Crystal & Case & Method & Remark & Result \\
\hline
rock salt ZnO with Na on 8.33% of the cation sites and Sc on 8.33% of the cation sites & stress-free, one quasi-random Zn40Na4Sc4O48 cell & HSE06 on r2SCAN+rVV10 geometries & this method missed its lab check & theoretical energy band gap (counting any defect levels) 3.1 eV \\
pristine Al(111) & C atom (in C2H5; bonded to 3 H and C) of reacted GaEt3 (split into C4H10Ga (on Al) and C2H5 (on Al)), adsorbed at a surface density of 0.91 × 10¹⁴ per cm² & r2SCAN ΔSCF on r2SCAN+rVV10 geometries & its lab check passed, but had no case like this; other products may be lower & binding energy of the C 1s photoemission line (zero at the Fermi level, calibrated using one measured line) 284.42 eV \\
a-In–Ga–Zn–O with cation ratio In:Ga:Zn = 3:1:2 & H atom (neighbours In at 1.81 Å (which has 5 O); nearest O at 2.69 and 2.72 Å) at an O vacancy with one H 2.1 Å away (charge -1; as H on metal; the missing O was bonded to 3 In; the metals nearest to the vacant site are In at 1.8 Å, In at 2.1 Å, In at 2.5 Å, In at 3.7 Å and In at 3.7 Å) & DFT-r2SCAN & such values missed their lab check, which had only other elements; a learned potential made the glass; the structure isn't a minimum in HSE06; it may ionize in a larger cell; metals trap two of the electrons, and in HSE06 such forms are almost never as stable as charge +1 & NQCC C_Q for ²H 0.043 MHz; quadrupolar asymmetry 0.24 \\
amorphous gallium-zinc oxide (2:1 Ga:Zn) & Ga atom (bonded to 6 O; to 4 O without the defect; 3.06 Å from the defect) at interstitial H (charge -1; as a hydroxyl; nearest metals Ga at 2.2 Å, Ga at 2.2 Å, Zn at 2.4 Å, Ga at 2.9 Å and Ga at 3.1 Å) & LAK on r2SCAN geometries & such values missed their lab check; a learned potential made the glass; metals trap two of the electrons & ⁷¹Ga quadrupolar coupling constant C_Q -16.2 MHz \\
ligand-exchange pathway from CoCl$_2$ + SiH$_2$I$_2$ to CoClI + SiH$_2$ClI in the gas phase & - & ωB97M-V//ωB97X-D3(BJ) & not checked against measurements & ΔH‡ for the quartet channel at T = 298 K referenced to the isolated reactants 12.7 kJ mol⁻¹ \\
amorphous indium-zinc oxide (2:1 In:Zn) & O atom (bonded to 2 In and 1 Zn at 1.94 to 2.15 Å), undefected host, quenched structure no. 3 & LAK on r2SCAN geometries & such values missed their lab check; a learned potential made the glass & ¹⁷O quadrupolar coupling constant C_Q 3.74 MHz \\
bare, unpassivated ($\bar{1}$11) surface of the monoclinic polymorph of ZrO$_2$ & surface O atom (bonded to 2 Zr, and to Si of the adsorbate; 0.1 Å above the adsorbate-free surface's top heavy atom) beside reacted SiMe2Cl2 (split into C2H6ClSi (on O and Zr) and Cl (on Zr)), adsorbed at a surface density of 0.75 × 10¹⁴ per cm² & PBEsol ΔSCF on r2SCAN+rVV10 geometries & its lab check passed, but had no case like this; other products may be lower & O 1s BE (vs. E$_{vac}$ of the adsorbate-free surface, one-point calibration to experiment) 536.31 eV; XPS chemical shift of O 1s from the substrate component 0.97 eV \\
CH$_3$ adsorbed on Si-terminated tetragonal MoSi$_2$(112) precovered with 4.0 N(CH$_3$)$_2$ per nm² & simulation cell of 1.24 nm² in the surface plane & optB88-vdW//rev-vdW-DF2 & the same calculation in rev-vdW-DF2 missed its lab check on clean surfaces & adsorption energy ΔE$_{ads}$ (exothermic negative) -2.41 eV; coverage-induced change in adsorption energy from the clean surface (positive if weaker) 0.41 eV \\